Calculated properties

1. hafnium zirconium titanium oxide HfZrTi₂O₈ in P1: r2SCANh (remark: doubtful: it includes the strain energy of another functional's geometry) energy of mixing ΔE_mix (reference states: HfTiO₄ and ZrTiO₄, both in space group P21) 0.397 meV/atom